Computed values

amorphous In-Ga-Zn oxide (In:Ga:Zn = 3:1:2), O atom (of a hydroxyl; neighbours In at 2.20 Å (which has 6 O), In at 2.20 Å (4 O), In at 2.25 Å (6 O); H at 0.999 Å; 1.0 Å from the defect) at an O vacancy holding two H (charge +2; as one H on metal and a hydroxyl; the missing O was bonded to 2 In, 1 Ga and 1 Zn; nearest metals In at 2.0 Å, In at 2.2 Å, Ga at 2.2 Å, Zn at 2.9 Å and Ga at 3.4 Å) / DFT-r2SCAN (remark: not checked against measurements; a learned potential made the glass; without the cell's charged background, about 0.2 eV higher per unit of positive charge; with the core hole its sign may differ) / initial-state ΔBE(O 1s) vs. the O mean in the defect-free film 0.65 eV / initial-state contribution to the O 1s binding energy shift, referenced to the same atom with no defect present 1.52 eV
amorphous 5:1:3 indium-gallium-zinc oxide, O atom (bonded to 3 In and 1 Zn; 3.07 Å from the defect) at interstitial H (charge -1; as a hydroxyl; nearest metals In at 2.5 Å, In at 2.6 Å, In at 2.6 Å, In at 2.7 Å and Zn at 3.4 Å) / DFT-r2SCAN (remark: not checked against measurements; a learned potential made the glass; it may ionize in a larger cell; metals trap two of the electrons, and in HSE06 such forms are almost never as stable as charge +1; includes a lasting rearrangement of the glass; without the cell's charged background, about 0.2 eV higher per unit of positive charge; with the core hole its sign may differ) / initial-state ΔBE(O 1s) vs. the O mean in the defect-free film 0.15 eV / initial-state contribution to the O 1s binding energy shift, referenced to the same atom with no defect present -0.38 eV
amorphous InGaZnO4 with a low mass density of 5.24 g cm⁻³, O atom (bonded to 1 In, 1 Ga and 1 Zn; 3.40 Å from the defect) at an O vacancy holding one H (charge -1; as H on metal; the missing O was bonded to 2 In and 1 Zn; nearest metals In at 1.6 Å, In at 1.8 Å, Zn at 2.2 Å, Zn at 2.6 Å and In at 3.4 Å) / DFT-r2SCAN (remark: not checked against measurements; a learned potential made the glass; metals trap two of the electrons, and in HSE06 such forms are almost never as stable as charge +1; without the cell's charged background, about 0.2 eV higher per unit of positive charge; with the core hole its sign may differ) / initial-state ΔBE(O 1s) vs. the O mean in the defect-free film -0.51 eV / initial-state contribution to the O 1s binding energy shift, referenced to the same atom with no defect present 0.30 eV
amorphous 1:3:6 indium-gallium-zinc oxide, O atom (bonded to 1 Ga and 3 Zn; 3.24 Å from the defect) at an O vacancy (charge 0; the missing O was bonded to 1 Ga and 3 Zn; nearest metals Zn at 1.4 Å, Zn at 1.6 Å, Zn at 2.0 Å, Ga at 2.5 Å and Zn at 2.9 Å) / DFT-r2SCAN (remark: not checked against measurements; a learned potential made the glass; with the core hole its sign may differ) / initial-state ΔBE(O 1s) vs. the O mean in the defect-free film 0.47 eV / initial-state contribution to the O 1s binding energy shift, referenced to the same atom with no defect present 0.33 eV
amorphous Ga-Zn oxide (Ga:Zn = 1:1), O atom (of a hydroxyl; neighbours Ga at 1.91 Å (which has 5 O), Zn at 1.97 Å (3 O); H at 0.970 Å; 0.97 Å from the defect) at interstitial H (charge -1; as a hydroxyl; nearest metals Ga at 2.4 Å, Zn at 2.4 Å, Zn at 2.7 Å, Zn at 3.1 Å and Zn at 3.2 Å) / DFT-r2SCAN (remark: not checked against measurements; a learned potential made the glass; metals trap two of the electrons, and in HSE06 such forms are almost never as stable as charge +1; includes a lasting rearrangement of the glass; without the cell's charged background, about 0.2 eV higher per unit of positive charge; with the core hole its sign may differ) / initial-state ΔBE(O 1s) vs. the O mean in the defect-free film 0.47 eV / initial-state contribution to the O 1s binding energy shift, referenced to the same atom with no defect present 0.88 eV
amorphous 2:1:2 indium-gallium-zinc oxide, O atom (bonded to 2 In, 1 Ga and 1 Zn; 3.68 Å from the defect) at interstitial H (charge +1; as a hydroxyl; nearest metals Ga at 2.3 Å, Ga at 2.5 Å, Zn at 2.7 Å, Ga at 3.3 Å and In at 3.3 Å) / DFT-r2SCAN (remark: not checked against measurements; a learned potential made the glass; includes a lasting rearrangement of the glass; without the cell's charged background, about 0.2 eV higher per unit of positive charge; with the core hole its sign may differ) / initial-state ΔBE(O 1s) vs. the O mean in the defect-free film 0.12 eV / initial-state contribution to the O 1s binding energy shift, referenced to the same atom with no defect present 0.00 eV
amorphous 4:2:3 indium-gallium-zinc oxide, O atom (bonded to 2 In and 2 Ga; 2.92 Å from the defect) at an O vacancy (charge +2; the missing O was bonded to 2 In and 2 Ga; nearest metals Ga at 2.3 Å, In at 2.3 Å, Ga at 2.6 Å, In at 2.6 Å and In at 3.4 Å) / DFT-r2SCAN (remark: not checked against measurements; a learned potential made the glass; without the cell's charged background, about 0.2 eV higher per unit of positive charge; with the core hole its sign may differ) / initial-state ΔBE(O 1s) vs. the O mean in the defect-free film 0.30 eV / initial-state contribution to the O 1s binding energy shift, referenced to the same atom with no defect present 0.11 eV
amorphous In2O3, O atom (bonded to 4 In; 2.99 Å from the defect) at interstitial H (charge -1; as H on metal; nearest metals In at 1.9 Å, In at 1.9 Å, In at 2.6 Å, In at 2.6 Å and In at 3.8 Å) / DFT-r2SCAN (remark: not checked against measurements; a learned potential made the glass; usually not the lowest form at this charge; without the cell's charged background, about 0.2 eV higher per unit of positive charge; with the core hole its sign may differ) / initial-state ΔBE(O 1s) vs. the O mean in the defect-free film 0.12 eV / initial-state contribution to the O 1s binding energy shift, referenced to the same atom with no defect present 0.04 eV
amorphous In-Ga-Zn oxide (In:Ga:Zn = 1:1:2), O atom (bonded to 1 In, 1 Ga and 2 Zn; 2.57 Å from the defect) at an O vacancy holding one H (charge +1; as H on metal; the missing O was bonded to 1 In, 1 Ga and 2 Zn; nearest metals Zn at 1.9 Å, Zn at 1.9 Å, In at 2.3 Å, Ga at 2.9 Å and Ga at 3.6 Å) / DFT-r2SCAN (remark: not checked against measurements; a learned potential made the glass; without the cell's charged background, about 0.2 eV higher per unit of positive charge; with the core hole its sign may differ) / initial-state ΔBE(O 1s) vs. the O mean in the defect-free film 0.01 eV / initial-state contribution to the O 1s binding energy shift, referenced to the same atom with no defect present 0.27 eV
amorphous 1:2:1 indium-gallium-zinc oxide, O atom (bonded to 1 In and 2 Ga; 3.45 Å from the defect) at interstitial H (charge +1; as a hydroxyl; nearest metals Zn at 2.5 Å, Zn at 2.5 Å, Zn at 2.5 Å, Ga at 3.2 Å and Ga at 3.2 Å) / DFT-r2SCAN (remark: not checked against measurements; a learned potential made the glass; without the cell's charged background, about 0.2 eV higher per unit of positive charge; with the core hole its sign may differ) / initial-state ΔBE(O 1s) vs. the O mean in the defect-free film 0.14 eV / initial-state contribution to the O 1s binding energy shift, referenced to the same atom with no defect present 0.03 eV
amorphous In-Ga oxide (In:Ga = 1:5), O atom (bonded to 3 Ga; 2.52 Å from the defect) at an O vacancy holding two H (charge +2; as one H on metal and a hydroxyl; the missing O was bonded to 3 Ga; nearest metals Ga at 2.0 Å, Ga at 2.2 Å, Ga at 2.6 Å, Ga at 3.2 Å and Ga at 3.4 Å) / DFT-r2SCAN (remark: not checked against measurements; a learned potential made the glass; without the cell's charged background, about 0.2 eV higher per unit of positive charge; with the core hole its sign may differ) / initial-state ΔBE(O 1s) vs. the O mean in the defect-free film 0.62 eV / initial-state contribution to the O 1s binding energy shift, referenced to the same atom with no defect present 0.56 eV
a-GaZnO (Ga:Zn = 2:1), O atom (bonded to 2 Ga and 1 Zn; 2.62 Å from the defect) at an O vacancy (charge 0; the missing O was bonded to 3 Ga; nearest metals Ga at 1.6 Å, Ga at 1.7 Å, Ga at 2.4 Å, Ga at 2.8 Å and Zn at 3.1 Å) / DFT-r2SCAN (remark: not checked against measurements; a learned potential made the glass; includes a lasting rearrangement of the glass; with the core hole its sign may differ) / initial-state ΔBE(O 1s) vs. the O mean in the defect-free film 0.22 eV / initial-state contribution to the O 1s binding energy shift, referenced to the same atom with no defect present 0.26 eV
a-InZnO (In:Zn = 2:1), O atom (bonded to 3 In and 1 Zn; 3.23 Å from the defect) at interstitial H (charge -1; as H on metal; nearest metals In at 1.9 Å, In at 2.1 Å, In at 3.6 Å, In at 3.7 Å and In at 3.8 Å) / DFT-r2SCAN (remark: not checked against measurements; a learned potential made the glass; usually not the lowest form at this charge; without the cell's charged background, about 0.2 eV higher per unit of positive charge; with the core hole its sign may differ) / initial-state ΔBE(O 1s) vs. the O mean in the defect-free film -0.46 eV / initial-state contribution to the O 1s binding energy shift, referenced to the same atom with no defect present 0.07 eV
amorphous In-Ga-Zn oxide (In:Ga:Zn = 4:1:1), O atom (bonded to 2 In and 1 Zn; to 3 In and 1 Zn without the defect; 1.48 Å from the defect) at interstitial H (charge -1; as a hydroxyl; nearest metals In at 2.4 Å, Zn at 2.6 Å, In at 2.8 Å, In at 2.8 Å and In at 3.1 Å) / DFT-r2SCAN (remark: not checked against measurements; a learned potential made the glass; metals trap two of the electrons, and in HSE06 such forms are almost never as stable as charge +1; includes a lasting rearrangement of the glass; without the cell's charged background, about 0.2 eV higher per unit of positive charge; with the core hole its sign may differ) / initial-state ΔBE(O 1s) vs. the O mean in the defect-free film -0.32 eV / initial-state contribution to the O 1s binding energy shift, referenced to the same atom with no defect present -0.04 eV
amorphous 2:2:1 indium-gallium-zinc oxide, O atom (bonded to 1 In and 2 Ga; 3.41 Å from the defect) at interstitial H (charge +1; as a hydroxyl; nearest metals Ga at 2.4 Å, In at 2.5 Å, Ga at 2.7 Å, Ga at 2.8 Å and In at 3.2 Å) / DFT-r2SCAN (remark: not checked against measurements; a learned potential made the glass; without the cell's charged background, about 0.2 eV higher per unit of positive charge; with the core hole its sign may differ) / initial-state ΔBE(O 1s) vs. the O mean in the defect-free film -0.33 eV / initial-state contribution to the O 1s binding energy shift, referenced to the same atom with no defect present 0.04 eV
a-GaZnO (Ga:Zn = 5:1), O atom (bonded to 2 Ga and 2 Zn; to 1 Ga and 2 Zn without the defect; 2.40 Å from the defect) at an O vacancy (charge 0; the missing O was bonded to 3 Ga; nearest metals Ga at 1.4 Å, Ga at 1.5 Å, Ga at 2.1 Å, Ga at 3.2 Å and Ga at 3.3 Å) / DFT-r2SCAN (remark: not checked against measurements; a learned potential made the glass; with the core hole its sign may differ) / initial-state ΔBE(O 1s) vs. the O mean in the defect-free film 0.30 eV / initial-state contribution to the O 1s binding energy shift, referenced to the same atom with no defect present 1.09 eV
a-InGaO (In:Ga = 1:2), O atom (bonded to 1 In and 2 Ga; 3.29 Å from the defect) at an O vacancy (charge 0; the missing O was bonded to 4 In; nearest metals In at 1.9 Å, In at 2.1 Å, In at 2.2 Å, Ga at 3.3 Å and In at 3.6 Å) / DFT-r2SCAN (remark: not checked against measurements; a learned potential made the glass; with the core hole its sign may differ) / initial-state ΔBE(O 1s) vs. the O mean in the defect-free film 0.65 eV / initial-state contribution to the O 1s binding energy shift, referenced to the same atom with no defect present 0.03 eV
amorphous In-Zn oxide (In:Zn = 1:1), O atom (bonded to 3 In and 1 Zn; 3.94 Å from the defect) at interstitial H (charge -1; as a hydroxyl; nearest metals Zn at 2.4 Å, Zn at 2.5 Å, In at 2.5 Å, In at 2.6 Å and In at 2.7 Å) / DFT-r2SCAN (remark: not checked against measurements; a learned potential made the glass; it may ionize in a larger cell; metals trap two of the electrons, and in HSE06 such forms are almost never as stable as charge +1; includes a lasting rearrangement of the glass; without the cell's charged background, about 0.2 eV higher per unit of positive charge; with the core hole its sign may differ) / initial-state ΔBE(O 1s) vs. the O mean in the defect-free film -0.37 eV / initial-state contribution to the O 1s binding energy shift, referenced to the same atom with no defect present -0.01 eV
amorphous 1:1:4 indium-gallium-zinc oxide, O atom (bonded to 4 Zn; 3.11 Å from the defect) at an O vacancy (charge 0; the missing O was bonded to 1 Ga and 3 Zn; nearest metals Zn at 1.5 Å, Ga at 1.6 Å, Zn at 2.2 Å, Zn at 2.6 Å and Zn at 2.8 Å) / DFT-r2SCAN (remark: not checked against measurements; a learned potential made the glass; includes a lasting rearrangement of the glass; with the core hole its sign may differ) / initial-state ΔBE(O 1s) vs. the O mean in the defect-free film -0.32 eV / initial-state contribution to the O 1s binding energy shift, referenced to the same atom with no defect present -0.16 eV
amorphous Ga2O3, O atom (bonded to 3 Ga; 3.78 Å from the defect) at interstitial H (charge -1; as H on metal; nearest metals Ga at 1.6 Å, Ga at 2.8 Å, Ga at 2.9 Å, Ga at 3.0 Å and Ga at 3.2 Å) / DFT-r2SCAN (remark: not checked against measurements; a learned potential made the glass; usually not the lowest form at this charge; without the cell's charged background, about 0.2 eV higher per unit of positive charge; with the core hole its sign may differ) / initial-state ΔBE(O 1s) vs. the O mean in the defect-free film 0.44 eV / initial-state contribution to the O 1s binding energy shift, referenced to the same atom with no defect present 0.01 eV
a-GaZnO (Ga:Zn = 1:2), O atom (bonded to 4 Zn; 3.17 Å from the defect) at interstitial H (charge +1; as a hydroxyl; nearest metals Zn at 2.3 Å, Ga at 2.4 Å, Ga at 2.8 Å, Zn at 3.0 Å and Zn at 3.1 Å) / DFT-r2SCAN (remark: not checked against measurements; a learned potential made the glass; includes a lasting rearrangement of the glass; without the cell's charged background, about 0.2 eV higher per unit of positive charge; with the core hole its sign may differ) / initial-state ΔBE(O 1s) vs. the O mean in the defect-free film 0.26 eV / initial-state contribution to the O 1s binding energy shift, referenced to the same atom with no defect present -0.05 eV
a-InGaO (In:Ga = 1:1), O atom (bonded to 2 In and 1 Ga; 2.60 Å from the defect) at an O vacancy holding two H (charge 0; as two H on metals; the missing O was bonded to 1 In and 2 Ga; nearest metals Ga at 1.9 Å, Ga at 2.0 Å, In at 2.2 Å, In at 3.5 Å and Ga at 3.7 Å) / DFT-r2SCAN (remark: not checked against measurements; a learned potential made the glass; with the core hole its sign may differ) / initial-state ΔBE(O 1s) vs. the O mean in the defect-free film -0.27 eV / initial-state contribution to the O 1s binding energy shift, referenced to the same atom with no defect present -0.12 eV
a-InGaO (In:Ga = 3:1), O atom (bonded to 3 In; 3.99 Å from the defect) at an O vacancy (charge +2; the missing O was bonded to 4 In; nearest metals In at 2.0 Å, In at 2.2 Å, In at 2.3 Å, In at 3.0 Å and Ga at 3.2 Å) / DFT-r2SCAN (remark: not checked against measurements; a learned potential made the glass; without the cell's charged background, about 0.2 eV higher per unit of positive charge; with the core hole its sign may differ) / initial-state ΔBE(O 1s) vs. the O mean in the defect-free film -0.09 eV / initial-state contribution to the O 1s binding energy shift, referenced to the same atom with no defect present 0.01 eV
amorphous Ga-Zn oxide (Ga:Zn = 1:5), O atom (bonded to 1 Ga and 3 Zn; 3.43 Å from the defect) at interstitial H (charge +1; as a hydroxyl; nearest metals Ga at 2.3 Å, Zn at 2.6 Å, Ga at 2.7 Å, Zn at 2.9 Å and Zn at 3.1 Å) / DFT-r2SCAN (remark: not checked against measurements; a learned potential made the glass; without the cell's charged background, about 0.2 eV higher per unit of positive charge; with the core hole its sign may differ) / initial-state ΔBE(O 1s) vs. the O mean in the defect-free film 0.33 eV / initial-state contribution to the O 1s binding energy shift, referenced to the same atom with no defect present 0.13 eV
a-InGaO (In:Ga = 2:1), O atom (bonded to 3 In and 1 Ga; 2.60 Å from the defect) at an O vacancy holding two H (charge +2; as one H on metal and a hydroxyl; the missing O was bonded to 3 In and 1 Ga; nearest metals In at 2.1 Å, Ga at 2.1 Å, In at 2.4 Å, In at 2.6 Å and In at 3.3 Å) / DFT-r2SCAN (remark: not checked against measurements; a learned potential made the glass; without the cell's charged background, about 0.2 eV higher per unit of positive charge; with the core hole its sign may differ) / initial-state ΔBE(O 1s) vs. the O mean in the defect-free film 0.40 eV / initial-state contribution to the O 1s binding energy shift, referenced to the same atom with no defect present 0.01 eV
amorphous 5:1:6 indium-gallium-zinc oxide, O atom (bonded to 1 In, 1 Ga and 2 Zn; 2.81 Å from the defect) at interstitial H (charge -1; as H on metal; nearest metals Zn at 1.6 Å, Zn at 1.7 Å, In at 2.7 Å, In at 3.4 Å and Ga at 3.6 Å) / DFT-r2SCAN (remark: not checked against measurements; a learned potential made the glass; usually not the lowest form at this charge; includes a lasting rearrangement of the glass; without the cell's charged background, about 0.2 eV higher per unit of positive charge; with the core hole its sign may differ) / initial-state ΔBE(O 1s) vs. the O mean in the defect-free film -0.02 eV / initial-state contribution to the O 1s binding energy shift, referenced to the same atom with no defect present -0.21 eV
a-InZnO (In:Zn = 1:5), O atom (bonded to 1 In and 3 Zn; 2.01 Å from the defect) at an O vacancy holding two H (charge +2; as one H on metal and a hydroxyl; the missing O was bonded to 1 In and 3 Zn; nearest metals Zn at 1.9 Å, Zn at 2.2 Å, In at 2.3 Å, Zn at 2.8 Å and Zn at 3.1 Å) / DFT-r2SCAN (remark: not checked against measurements; a learned potential made the glass; without the cell's charged background, about 0.2 eV higher per unit of positive charge; with the core hole its sign may differ) / initial-state ΔBE(O 1s) vs. the O mean in the defect-free film 0.02 eV / initial-state contribution to the O 1s binding energy shift, referenced to the same atom with no defect present -0.17 eV
amorphous 2:1:1 indium-gallium-zinc oxide, O atom (bonded to 1 In and 2 Zn; 3.70 Å from the defect) at an O vacancy holding one H (charge +1; as H on metal; the missing O was bonded to 3 In and 1 Zn; nearest metals In at 1.9 Å, In at 2.5 Å, Zn at 2.6 Å, In at 2.7 Å and In at 3.3 Å) / DFT-r2SCAN (remark: not checked against measurements; a learned potential made the glass; includes a lasting rearrangement of the glass; without the cell's charged background, about 0.2 eV higher per unit of positive charge; with the core hole its sign may differ) / initial-state ΔBE(O 1s) vs. the O mean in the defect-free film -0.52 eV / initial-state contribution to the O 1s binding energy shift, referenced to the same atom with no defect present -0.05 eV